DFT results

Formula, Space group, System, Method, Remark, Result
free-standing slab model of the anatase (I41/amd) TiO2 (110) surface containing 12 cation layers, -, with 1 H2O taken up on each face per 25 Å² cell, LDA on r²SCAN+rVV10 geometries, the same calculation in r2SCAN+rVV10 missed its lab check, "surface energy (mean of both faces, relative to the crystal and free H2O at 0 K) 0.27 J m-2; average adsorption energy E_ads per H2O molecule, referenced to the clean slab (negative if favourable) -1.831 eV"
a free-standing (111) film of 5 cation layers cut from cubic P-43m HfO2, -, "at -3% biaxial strain, bare, held to its symmetry", PBEsol on r²SCAN+rVV10 geometries, not checked against measurements; keeps its phase only while its symmetry is held, "surface energy (mean of both faces, relative to the equally strained crystal) 0.91 J m-2; total energy referenced to the zero-strain bulk monoclinic phase (space group P21/c) 437.1 meV per cation; vacuum level on the side the polarization points toward minus that on the opposite side -0.53 eV"
unsupported 5-cation-layer Hf0.5Zr0.5O2 (111) slab cleaved from the centrosymmetric orthorhombic Pbcn phase, -, "indexed on a 4.9 × 5.7 × 5.2 Å cell, Hf and Zr in alternate planes, at +1.5% biaxial strain, bare", r²SCAN on r²SCAN+rVV10 geometries, not checked against measurements, "surface energy (mean of both faces, relative to the equally strained crystal) 1.40 J m-2; total energy referenced to the zero-strain bulk monoclinic phase (space group P21/c) 551.8 meV per cation; E_bulk(parent crystal, same strain) − E_bulk(monoclinic P21/c, unstrained) 117.5 meV per cation; absolute difference in E_vac between the top and bottom surfaces 0.12 eV"
a free-standing (110) film of 6 cation layers cut from tetragonal (P42/nmc) ZrO2, -, "indexed on a 3.6 × 3.6 × 5.2 Å cell, with 2 HCl taken up on each face per 26 Å² cell", HSE06 on r²SCAN+rVV10 geometries, not checked against measurements; it may have no barrier to the lower form; only metastable, "surface energy (mean of both faces, relative to the crystal and free HCl at 0 K) 0.09 J m-2; relative energy (references: bulk monoclinic P21/c and free HCl, 0 K) 120.8 meV per cation; average adsorption energy E_ads per HCl molecule, referenced to the clean slab (negative if favourable) -1.397 eV"
trimolybdenum silicide (Mo3Si), Pm-3n, "(2 1 0) face, outer planes as cut: Mo/Si/Mo/Mo4Si at depths of 0.0/0.5/1.1/1.6 Å", rev-vdW-DF2, not checked against measurements, surface energy (at mid-range chemical potentials) 2.92 J m-2; surface energy (Si-poor limit) 2.94 J m-2; surface energy (Si-rich limit) 2.91 J m-2
"free-standing α-Al2O3(01-12) slab (corundum, R-3c) with 5 cation layers", -, "indexed on a 4.8 × 4.8 × 13.0 Å cell, bare", one-shot HSE06 on r²SCAN+rVV10 orbitals and geometries, not checked against measurements, "surface energy (mean of both faces) 2.18 J m-2; energy relative to the bulk α (corundum, R-3c) phase 662.0 meV per cation"
freestanding rutile-type GeO2 (P42/mnm) nanosheet with (110) faces and a thickness of 4 cation layers, -, "at -2% biaxial strain, bare", r²SCAN on r²SCAN+rVV10 geometries, not checked against measurements, "surface energy (mean of both faces, relative to the equally strained crystal) 1.12 J m-2; energy relative to the bulk rutile (P42/mnm) phase without strain 361.7 meV per cation; energy of the equally strained crystal that it was cut from relative to the bulk rutile (P42/mnm) phase without strain 61.7 meV per cation; absolute difference in E_vac between the top and bottom surfaces 0.00 eV"
nickel disilicide (NiSi2), -, "(2 2 3) face, fluorite structure, unreconstructed, terrace ending in a whole Si-Ni-Si layer, vicinal to (111), second lowest-energy edge termination in PBEsol at midway chemical potentials, whose least coordinated atom is Si with 5 neighbours, with 1 more Si atom per period than the crystal and its terraces would have", PBEsol, not checked against measurements, surface energy (chemical potentials midway between the pure elements' limits) 1.45 J m-2
CuAl2, I4/mcm, "(110) surface, outer planes as cut: Al/Cu2/Al/Al2 at depths of 0.0/0.8/1.6/2.9 Å, axes: 6.0 × 6.0 × 4.9 Å", r²SCAN+rVV10//rev-vdW-DF2, not checked against measurements; in this method the crystal is unstable against its neighbouring phases, surface energy (at mid-range chemical potentials) 1.37 J m-2
dinickel silicide (Ni2Si), Pnma, "(1 0 1) face, outer planes as cut: Ni/Ni/Si/Ni at depths of 0.0/0.1/0.3/0.6 Å, axes: 5.0 × 3.7 × 7.0 Å", RPBE//rev-vdW-DF2, not checked against measurements, surface energy (at mid-range chemical potentials) 2.21 J m-2
vanadium disilicide (VSi2), P6222, "(10-10) face, outer planes as cut: Si/Si2/V/Si2 at depths of 0.0/0.6/1.3/1.9 Å", optB88-vdW//rev-vdW-DF2, not checked against measurements, surface energy (at mid-range chemical potentials) 2.27 J m-2
nickel monosilicide (NiSi), Pnma, "(1 0 2) face, outer planes as cut: Si/Ni/Si/Si at depths of 0.0/0.1/0.3/0.4 Å, axes: 5.2 × 3.4 × 5.6 Å", RPBE//rev-vdW-DF2, not checked against measurements, surface energy (at mid-range chemical potentials) 1.62 J m-2